DFT results

Formula & System & Method & Remark & Result \\
\hline
Pca2₁ HfO2 with 6.25% In on cation sites, compensated by vacancies on 1.56% of O sites & (111) film, 0% epitaxial strain, one Hf30In2O63 SQS supercell & r2SCAN+rVV10 & - & volume per cation site 33.31 Å³; mean polar displacement of the anions from their fluorite sites 0.268 Å; mean in-plane stress (positive if tensile) 0.2 GPa \\
polar orthorhombic ZrO2 (S.G. 29, Pca21), 6.25% O site vacancies, uncompensated & unstrained Zr32O60 supercell & r2SCAN+rVV10 & - & volume per cation site 33.61 Å³; mean polar displacement of the anions from their fluorite sites 0.328 Å \\
ZrO2 in the centrosymmetric orthorhombic Pbcn structure with scandium substituting for 6.25% of the cations and fluorine for 3.12% of the anions & zero external stress, random alloy modelled by one Zr30Sc2O62F2 SQS & r2SCAN+rVV10 & - & volume per cation site 36.66 Å³ \\
polar orthorhombic (Pca21) ZrO2 with Sc on 6.25% of the cation sites and Nb on 6.25% of the cation sites & stress-free, one quasi-random Zr28Sc2Nb2O64 cell, uniform polarization reversal with the polar and spacer layers swapping roles & r2SCAN+rVV10 & another path to the same state is lower & volume per cation site (at the transition state) 36.07 Å³; calculated band gap (at the transition state) 4.0 eV \\
wurtzite Al0.75Sc0.25N with B on 8.33% of the cation sites & (0001) film at -3% biaxial strain, one quasi-random Al32Sc12B4N48 cell, lowest unconstrained path found for polarization reversal in 48 formula units & r2SCAN+rVV10 & - & volume per cation site (at the transition state) 21.51 Å³; c/a ratio (at the transition state) 1.651; calculated band gap (at the transition state) 3.5 eV \\
Mg+Zr co-substituted AlN in the zinc blende structure (cation site fractions: Mg 8.33%, Zr 8.33%) & zero external stress, random alloy modelled by one Al40Mg4Zr4N48 SQS & r2SCAN+rVV10 & - & volume per cation site 21.93 Å³ \\
dysprosium-doped tetragonal Hf0.5Zr0.5O2 (space group P42/nmc) with Dy on 12.5% of its cation sites and compensating vacancies on 3.12% of its O sites & zero external stress, random alloy modelled by one Hf14Zr14Dy4O62 SQS & r2SCAN+rVV10 & the tetragonal cell is distorted, and is tetragonal only on average; nearer to cubic than to tetragonal & volume per cation site 33.67 Å³ \\
zinc-blende-type GaN alloyed with Sb at a cation fraction of 4.17% & zero external stress, random alloy modelled by one Ga46Sb2N48 SQS & r2SCAN+rVV10 & - & volume per cation site 23.07 Å³ \\
Sc-substituted wurtzite GaN (33.3% cation-site substitution) & zero pressure, single Ga32Sc16N48 SQS realization, lowest switching path found with all atoms free to move independently, 48 f.u. & r2SCAN+rVV10 & - & volume per cation site (at the transition state) 24.90 Å³; c/a ratio (at the transition state) 1.579; calculated band gap (at the transition state) 2.6 eV \\
antipolar orthorhombic Pbca HfO2 & on a (101) polar-phase template at -3% epitaxial strain, each phase in its own minimum-energy orientation & r2SCAN+rVV10 & - & volume per cation site 31.86 Å³; mean in-plane stress (positive if tensile) -12.3 GPa \\
polar orthorhombic (Pca21) Hf0.5Zr0.5O2 with Ce on 6.25% of the cation sites & (001) film at -3% biaxial strain, one quasi-random Hf15Zr15Ce2O64 cell, uniform polarization reversal with the polar and spacer layers swapping roles & r2SCAN+rVV10 & - & volume per cation site (at the transition state) 32.61 Å³; calculated band gap (at the transition state) 2.7 eV \\
tetragonal Hf0.5Zr0.5O2 in P42/nmc with Sc at 6.25% of the cation sites, compensating O vacancies at 1.56% and non-compensating O vacancies at 3.12% of the O sites & zero external stress, random alloy modelled by one Hf15Zr15Sc2O61 SQS & r2SCAN+rVV10 & - & volume per cation site 33.07 Å³ \\
ZrO2 + 9.38 at.% Co (cation basis), orthorhombic Pbca, antipolar, with 4.69% of O sites empty to balance the dopant charge & zero external stress, random alloy modelled by one Zr29Co3O61 SQS & r2SCAN+rVV10 & - & volume per cation site 33.47 Å³; net spin moment of the cell (from a start with parallel spins) 9 μB \\
polar Pca2₁ orthorhombic Hf0.5Zr0.5O2 & uniform cation-plane-crossing switching path through Pbcm (oxygen crosses), (111) film, ε_biax = -2%, one quasirandom Hf16Zr16O64 cell & r2SCAN+rVV10 & - & volume per cation site (at the transition state) 32.14 Å³; calculated band gap (at the transition state) 4.7 eV \\
B-substituted wurtzite AlN (4.17% cation-site substitution) & (0001) film under +1% biaxial strain, one quasirandom Al46B2N48 supercell, lowest of the unconstrained polarization-reversal paths found, 48 f.u. reversed & r2SCAN+rVV10 & - & volume per cation site (at the transition state) 20.87 Å³; c/a ratio (at the transition state) 1.598; calculated band gap (at the transition state) 4.4 eV \\
wurtzite ZnO with 4.17% Li and 4.17% B on the cation sublattice & zero external stress, random alloy modelled by one Zn44Li2B2O48 SQS & r2SCAN+rVV10 & - & volume per cation site 22.62 Å³; c/a ratio 1.613; mean internal parameter u 0.3790 \\